First-principles data

[HSE06@PBE] ordered AlTe0.5Se0.25S0.25 [Pm, no. 6]: calculated electronic band gap = 2.13 eV
[PBE+D3(BJ)] ordered In0.75Ga0.25Se [P3m1, no. 156], +1% biaxial strain in the (0001) plane (remark: doubtful: the gap is so narrow that the bands may be crossed or inverted): calculated electronic band gap = 0.14 eV
[GGA-PBE] ZrHfTi2O8 [P-1], +2% biaxial strain in the (001) plane: calculated electronic band gap = 2.20 eV
[GFN1-xTB (tight binding)] ordered W0.75Mo0.25S0.5Se1.5 [Pm, no. 6], +4.5% uniaxial strain along [010]: calculated electronic band gap = 1.10 eV
[LDA] YScAl2N4 [Pmm2, no. 25]: calculated electronic band gap = 0.67 eV
[HSE] CuAu-I ordered In0.5Ga0.5As, +1.6% biaxial strain in the (001) plane, other dimensions held: calculated electronic band gap = 0.48 eV [lab value: In0.5Ga0.5As (alloy, F-43m): band gap = 0.72 eV (polycrystal, 300 K, direct, n = 5e16 to 2.5e18 cm-3, photoconductivity)]
[GGA-PBEsol] In6SbAs5 [P3m1, no. 156], -1% uniaxial strain along [0001]: calculated electronic band gap = 0.00 eV
[GW (G₀W₀@PBE)] zinc-blende gallium phosphide: calculated electronic band gap = 2.18 eV [lab value: band gap = 2.27 eV (zincblende, 300 K, indirect)]
[GGA-PBE] ordered Hf0.5Zr0.25Ti0.25O2 [Pmm2, no. 25], -1% biaxial strain in the (001) plane: calculated electronic band gap = 3.42 eV
[r²SCAN] TlGeI3 [Cmcm, no. 63]: calculated electronic band gap = 1.87 eV
[LDA] ordered Mg0.5Cd0.5S [R-3m, no. 166], +0.75% biaxial strain in the (0001) plane: calculated electronic band gap = 1.18 eV
[HSE] cubic cesium tin bromide, +1.2% biaxial strain in the (111) plane: calculated electronic band gap = 0.59 eV
[GGA-PBE] ordered W0.5Mo0.5O3 [Fm-3m, no. 225], +1% uniaxial strain along [111], other dimensions held: calculated electronic band gap = 0.21 eV
[GGA-PBE] ordered Sc0.875In0.125N [C2/m, no. 12], -1% biaxial strain in the (010) plane: calculated electronic band gap = 0.42 eV
[LDA] Si2O3 (silicon sesquioxide) [Cmcm, no. 63]: calculated electronic band gap = 0.82 eV
[HSE06@PBE] Cd3SeTe2 [P3m1, no. 156]: calculated electronic band gap = 0.92 eV